Simulation summary

When Au replacing Pt (Au_{Pt}) in Al6 Cu1 Pt1 (space group Pmmm, #47) (25% Au) is calculated with rSCAN (remark: doubtful: the k-mesh, or the interpolation on it, may be too coarse), the density of states within about 0.4 eV of the Fermi level is 0.338 states/eV per atom.

When P replacing Si (P_{Si}) (site 7 of 7) in silicon carbide (space group Cm, #8) (7.14% P) is calculated with GFN1-xTB (tight binding), the density of states within about 0.4 eV of the Fermi level is 0.104 states/eV per atom.

We ran hybrid DFT (HSE06) on Rh substituting for Nb in NbIr (space group P4/mmm) (12.5% Rh) and found that its density of states within about 0.4 eV of the Fermi level is 0.555 states/eV per atom.

We ran hybrid DFT (HSE06) on a neutral Ca vacancy (site 1 of 2) in Ba5Sr4Ca4 (space group P-1) (26-atom cell) and found that its density of states within about 0.4 eV of the Fermi level is 1.157 states/eV per atom.

We ran hybrid DFT (HSE06) on Br1 Te11 Ti15 (space group Cm, #8) and found that its density of states within about 0.4 eV of the Fermi level is 0.574 states/eV per atom.

When Ag1 Cu2 Zn3 (space group P4/mmm, #123) is calculated with rev-vdW-DF2, the density of states within about 0.4 eV of the Fermi level is 0.227 states/eV per atom.

When Hf substituting for Mo in Mo3Ir (space group Pm-3n) (8.33% Hf) is calculated with MVS (remark: doubtful), the density of states within about 0.4 eV of the Fermi level is 1.065 states/eV per atom.

We ran DFT (r2SCAN) on Nb5 Ta4 (space group P-3m1, #164) and found that its density of states within about 0.4 eV of the Fermi level is 1.327 states/eV per atom.

We ran OFR2 on Pb replacing Ge (Pb_{Ge}) (site 1 of 2) in Al1 Fe2 Ge1 (space group Pm-3m, #221) (1 in 8) and found that its density of states within about 0.4 eV of the Fermi level is 0.850 states/eV per atom, its spin polarisation near the Fermi level is -23.18 %, its net spin moment of the cell is 2.458 μB and its largest spin moment on one atom is 0.406 μB.

When a neutral vacant Mn site (Va_{Mn}) in Co1 Mn2 V3 (space group P4/mmm, #123) (24-atom cell) is calculated with DFT-PBEsol, the density of states within about 0.4 eV of the Fermi level is 0.912 states/eV per atom, the spin polarisation near the Fermi level is 23.15 %, the net spin moment of the cell is 5.252 μB and the largest spin moment on one atom is 1.057 μB.

We ran optB88-vdW on L12 NbRu3 and found that its density of states within about 0.4 eV of the Fermi level is 1.105 states/eV per atom.

We ran hybrid DFT (HSE06) on Hf1 Mg2 Pt3 (space group P-3m1, #164) and found that its density of states within about 0.4 eV of the Fermi level is 0.369 states/eV per atom.

When Pb substituting for Sn in Ti2ZnSn (space group P4/mmm) (1 in 8) is calculated with DFT (LDA), the density of states within about 0.4 eV of the Fermi level is 0.837 states/eV per atom.

When In2 Mn1 Ti6 (space group P-62m, #189) is calculated with DFT-PBEsol, the density of states within about 0.4 eV of the Fermi level is 1.139 states/eV per atom.

When a neutral Se antisite on the Sb site (Se_{Sb}) (site 2 of 2) in Sb4 Sc5 Se1 (space group Immm, #71) (30-atom cell) is calculated with DFT (LDA), the density of states within about 0.4 eV of the Fermi level is 0.371 states/eV per atom.

When BaAgBi (space group P-6m2) is calculated with OFR2 (remark: doubtful), the density of states within about 0.4 eV of the Fermi level is 0.212 states/eV per atom.